Crystal & Space group & Functional & Remark & Result \\
\hline
Ta$_{6}$W$_{5}$Ga & Immm & r2SCAN & - & calculated energy gap including spin-orbit interaction 0.00 eV \\
Y$_{2}$AgNpO$_{8}$ & C2/m & r2SCAN shifted to the HSE06 gap & Its Ag is formally divalent, but has no moment here. Opposed spins weren't tried, and may lie lower and have a far wider gap, so this state and its values may be false & calculated E$_{onset}$ − E$_{g}$ 0.55 eV; energy at which direct absorption first reaches 10 per micrometre 3.23 eV; linear absorption coefficient (direct transitions, 589 nm) 0.00 per μm; ideal solar cell efficiency for a 0.5 μm thick absorber with direct absorption only 7.1 % \\
LaPd2In2 & P21/m & r2SCAN & - & minimum palladium–indium bond distance d$_{min}$ 2.62 Å; minimum lanthanum–palladium bond distance d$_{min}$ 2.94 Å \\
Ce$_{7}$Ni$_{3}$ & P6$_{3}$mc & r2SCAN & - & interband ε$_{2}$ at 3 eV 17; interband ε$_{2}$ at 5 eV 5.7 \\
BaAg2SiTe3Se & P1 & r2SCAN+rVV10 & - & elastic tensor component C$_{45}$ 2.0 GPa; elastic tensor component C$_{46}$ 2.6 GPa; elastic tensor component C$_{56}$ -3.5 GPa \\
BaFePuO$_{6}$ & P$\bar{3}$1c & r2SCAN+U & - & mean atomic volume 16.0 Å³/atom \\
NiRu4Ga5 & P4/mmm & r2SCAN & - & formation energy -0.35 eV per atom \\
Ag$_{2}$Te$_{2}$Se & P$\bar{1}$ & r2SCAN+rVV10 & - & ρλ product along the least favorable axis 237 ×10⁻¹⁶ Ω m² \\